Within GGA-PBE, Ta_Mo in MoSiC₂ (R3m) (x_Ta = 25%) is found to have a density of states within about 0.4 eV of the Fermi energy of 0.421 states/eV per atom. AuCd₃ (Pm3̄m) was studied in rev-vdW-DF2, where its density of states within about 0.4 eV of the Fermi energy equals 0.278 states/eV per atom. Nb substituting for Ta in Mg2ScTa (Pmm2) (25% Nb) was studied in GGA-PBEsol, where its density of states within about 0.4 eV of the Fermi energy equals 0.939 states/eV per atom. Within SCAN, tantalum monocarbide (I4/mmm) (biaxially strained by -1.6% in the (001) plane) is found to have a density of states within about 0.4 eV of the Fermi energy of 0.287 states/eV per atom. Within r²SCAN, Bᵢ⁰ in yttrium nickel borocarbide (I4/mmm) (supercell size: 30 atoms) is found to have a density of states within about 0.4 eV of the Fermi energy of 0.384 states/eV per atom. Within DFT-LDA, Va_In⁰ (next to 5 Au and 8 In) in AuIn₂ (P4/nmm) (supercell size: 24 atoms) (remark: doubtful) is found to have a density of states within about 0.4 eV of the Fermi energy of 0.387 states/eV per atom. Within GGA-PBE, Cr substituting for Mo in W3Mo (Cmmm) (11.1% Cr) is found to have a density of states within about 0.4 eV of the Fermi energy of 0.537 states/eV per atom. the PtNiGe₂(1 0 0) surface (Pmn2₁) (slab thickness = 3.6 Å) was studied in GGA-PBEsol, where its density of states within about 0.4 eV of the Fermi energy equals 0.469 states/eV per atom. Pb_In in antiperovskite Sc₃InN (Pm3̄m) (x_Pb = 25%) was studied in DFT-LDA, where its density of states within about 0.4 eV of the Fermi energy equals 0.507 states/eV per atom. Within GFN1-xTB (tight binding), N_C (site 1 of 4) in ordered Ge₀.₅Si₂Sn₀.₅C₂ (Cm) (1/12 substitution) is found to have a density of states within about 0.4 eV of the Fermi energy of 0.151 states/eV per atom. Within r²SCAN+SOC, HfZr4TiN6 (Cm) is found to have a density of states within about 0.4 eV of the Fermi energy of 0.282 states/eV per atom. TiSn3S4Te4 (C2/m) was studied in TPSS, where its density of states within about 0.4 eV of the Fermi energy equals 0.393 states/eV per atom.